DFT results

When LuPtSn in No. 216 is calculated with DFT-r2SCAN, the second-largest principal plasma energy ħω_p as a fraction of the largest is 1, the planar-surface α<sub>s</sub> is 54 %, the daylight transmittance at a film thickness of 10 nm is 45 %, the plasmonic quality factor −ε<sub>1</sub>/ε<sub>2</sub> at 633 nm is 0.00, the reflectance (633 nm) is 22 % and the ΔR between polarizations at 633 nm is 0 points.
When SZr<sub>2</sub> in No. 194 is calculated with DFT-r2SCAN, the second-largest principal plasma energy ħω_p as a fraction of the largest is 0.84, the planar-surface α<sub>s</sub> is 51 %, the daylight transmittance at a film thickness of 10 nm is 25 %, the plasmonic quality factor −ε<sub>1</sub>/ε<sub>2</sub> at 633 nm is 0.00, the reflectance (633 nm) is 50 % and the ΔR between polarizations at 633 nm is 4 points.
When InSbSn<sub>2</sub> in No. 122 is calculated with r2SCAN+rVV10 (remark: only rough, in a semimetal), the second-largest principal plasma energy ħω_p as a fraction of the largest is 0.96.
We ran DFT-r2SCAN on Ca<sub>5</sub>RhSm<sub>2</sub> in No. 166 and found that its second-largest principal plasma energy ħω_p as a fraction of the largest is 1, its planar-surface α<sub>s</sub> is 37 %, its daylight transmittance at a film thickness of 10 nm is 52 %, its plasmonic quality factor −ε<sub>1</sub>/ε<sub>2</sub> at 633 nm is 0.83, its reflectance (633 nm) is 60 % and its ΔR between polarizations at 633 nm is 0 points.